First-principles data

We ran r²SCAN+rVV10 on one Ar atom in Sc2O3 (amorphous) (at one cell's bottleneck, in a ring of 4 Sc and 4 O atoms, centred 1.15 Å from the nearest atom of the undisturbed glass, closest contact Ar to O 2.44 Å) (remark: a learned potential made the glass; bonds of the glass change; a lower path may be missing) and found that its length of the activated jump is 3.3 Å, its net displacement of the most displaced host atom in the barrier-crossing event is 0.5 Å, its ETS − E(shallower site) for that single hop at coarser settings is 0.53 eV and its single-hop migration barrier from the deeper site (coarser settings) is 1.18 eV. When one NH3 molecule in GeO2 (amorphous) (at one cell's bottleneck, in a ring of 9 Ge and 9 O atoms, centred 2.01 Å from the nearest atom of the undisturbed glass, closest contact H to O 2.07 Å) is calculated with r²SCAN+rVV10 (remark: a learned potential made the glass; a lower path may be missing), the length of the activated jump is 1.7 Å, the net displacement of the most displaced host atom in the barrier-crossing event is 0.7 Å, the ETS − E(shallower site) for that single hop at coarser settings is 0.05 eV and the single-hop migration barrier from the deeper site (coarser settings) is 0.78 eV.